According to r²SCAN+rVV10, Sc2SeSTe in Cm has a mean distance from Se to its 3 nearest neighbours of 2.705 Å and a mean distance from S to its 3 nearest neighbours of 2.633 Å.
According to r2SCAN meta-GGA, Ag2Sb2Se5S in Cm has a mean distance from Se to its 3 nearest neighbours of 2.669 Å and a mean distance from S to its 3 nearest neighbours of 2.650 Å.
According to HSE06+D3, ScSbSe2S in Pm has a mean distance from Se to its 3 nearest neighbours of 2.690 Å and a mean distance from S to its 3 nearest neighbours of 2.610 Å.
At the r²SCAN+D3(BJ) level, Sb4O2S2TeSe in Cm shows a mean distance from Se to its 3 nearest neighbours of 2.771 Å and a mean distance from Te to its 3 nearest neighbours of 2.938 Å.
According to r²SCAN+D3(BJ), Hf2Te3Se in Pm has a mean distance from Se to its 3 nearest neighbours of 2.663 Å and a mean distance from Te to its 3 nearest neighbours of 2.878 Å.
At the r²SCAN+D3(BJ) level, TiSn2S2Te3Se in Cm shows a mean distance from Se to its 3 nearest neighbours of 2.623 Å and a mean distance from Te to its 3 nearest neighbours of 2.881 Å.
At the r²SCAN+D3(BJ) level, Ga8Te5Se3 in Pm shows a mean distance from Se to its 3 nearest neighbours of 2.495 Å.
At the DFT (PBEsol) level, Pt2Te3Se in Pmc21 shows a mean distance from Se to its 3 nearest neighbours of 2.568 Å.
According to r²SCAN+D3(BJ), Pt2SnSTe4Se in Cm has a mean distance from Se to its 3 nearest neighbours of 2.682 Å and a mean distance from Te to its 3 nearest neighbours of 2.757 Å.
According to r2SCAN meta-GGA, Ag2Pt4Se5S in Cm has a mean distance from Se to its 3 nearest neighbours of 2.484 Å and a mean distance from S to its 3 nearest neighbours of 2.369 Å.
According to r²SCAN+D3(BJ), Hf2TaS4TeSe in Cm has a mean distance from Se to its 3 nearest neighbours of 2.687 Å and a mean distance from Te to its 3 nearest neighbours of 2.843 Å.
At the r²SCAN+D3(BJ) level, Pt3TiS3Te3Se2 in Cm shows a mean distance from Se to its 3 nearest neighbours of 2.588 Å and a mean distance from Te to its 3 nearest neighbours of 2.691 Å.
According to r²SCAN+D3(BJ), Sb2OSSe in C2/m has a mean distance from Se to its 3 nearest neighbours of 2.759 Å.
According to HSE06 hybrid DFT, In2Zn5Te6Se2 in Cm has a mean distance from Se to its 3 nearest neighbours of 2.538 Å and a mean distance from Te to its 3 nearest neighbours of 2.685 Å.